DFT results

Formula, Space group, Case, Theory, Remark, Result
monoclinic ZrO2, P21/c, "Hg on Zr's site, charge -1, spin 1/2, about C1 symmetry", PBEsol on HSE06 geometries, this charge is never the stable one, total spin population on the Hg atoms 0.20 electrons; total spin population on the O atoms 0.80 electrons; total spin population on the Zr atoms 0.00 electrons
"splitting in aqueous solution, by the F⁻ anion with the NH₄⁺ cation, of the Si–N bond in the Si(NH₂)F₂-NHSiH₃ cluster used to model silicon nitride", -, "3 further explicit waters, etchant at 1 mol/L, its parts already together, an alternative to the lowest path found, associative path", PBE0-D3(BJ)/SMD//B3LYP-D4, this method missed its lab check; the vibrations don't confirm a saddle; ωB97M-V's Si-N barriers are far below those from measured etch rates, Δ‡G at 25 °C (greatest increase from the reactants or any preceding local minimum) 30.1 kJ mol⁻¹